Computed values

According to HSE06 (relaxed in HSE06), V_O in amorphous In-Ga-Zn-O (In:Ga:Zn = 1:2:1 at. ratio) (Δμ = 0 relative to ½O2, EF = CBM, sample 8 with 171 atoms) (remark: a learned potential made the glass; not checked against measurements; corrected for the glass's own relaxation) has a formation energy at the most stable site (charge +2) of 2.84 eV.
According to HSE, V_O in low-density a-InGaZnO4 (5.24 g/cm³) (Δμ = 0 relative to ½O2, EF = CBM, sample 5 with 168 atoms) (remark: a learned potential made the glass; not checked against measurements; corrected for the glass's own relaxation) has a formation energy at the most stable site (charge +2) of 2.08 eV.
According to HSE06 (relaxed in HSE06), interstitial H in amorphous Ga-Zn oxide (Ga:Zn = 2:1) (168-atom sample no. 5, Fermi level at the conduction band minimum, against ½H2) (remark: a learned potential made the glass; not checked against measurements; includes a lasting rearrangement of the glass) has a formation energy at the most stable site (charge -1, as a hydroxyl beside two trapped electrons) of -0.62 eV.
According to HISS, an O vacancy in amorphous In-Ga-Zn oxide (In:Ga:Zn = 2:1:1) (171-atom sample no. 5, Fermi level at the conduction band minimum, against ½O2) (remark: a learned potential made the glass; not checked against measurements; corrected for the glass's own relaxation) has a formation energy at the most stable site (charge +2) of 3.28 eV.
According to HSE, interstitial H in amorphous In-Zn oxide (In:Zn = 1:3) (153-atom sample no. 5, Fermi level at the conduction band minimum, against ½H2) (remark: a learned potential made the glass; not checked against measurements) has a formation energy at the most stable site (charge +1) of -1.29 eV, a formation energy at the most stable site (charge -1, counting only the hydride at -1) of 1.17 eV and a formation energy at the most stable site (charge -1, as a hydroxyl beside two trapped electrons) of 0.34 eV.
According to DD-PBE0, O-site vacancy in the amorphous phase of Ga2O3 (Δμ = 0 relative to ½O2, EF = CBM, sample 7 with 180 atoms) (remark: a learned potential made the glass; not checked against measurements; corrected for the glass's own relaxation) has a formation energy at the most stable site (charge 0) of 2.75 eV.
According to HSE, V_O in amorphous In-Ga-Zn-O (In:Ga:Zn = 3:1:1 at. ratio) (sample average, EF set to the CBM, μ = ½E(O2)) (remark: a learned potential made the glass; not checked against measurements) has a formation energy at the most stable site (charge +2) of 1.55 eV and a formation energy at the most stable site (charge 0) of 2.40 eV.
At the HISS level, V_O in amorphous In-Ga-Zn-O (In:Ga:Zn = 3:2:1 at. ratio) (Δμ = 0 relative to ½O2, EF = CBM, sample 2 with 174 atoms) (remark: a learned potential made the glass; not checked against measurements) shows a formation energy at the most stable site (charge 0) of 1.93 eV.